First-principles data

HISS gives cubic LaCaAuAg [F-43m] (remark: without LO-TO splitting) a highest optical phonon frequency at Γ of 172 cm-1.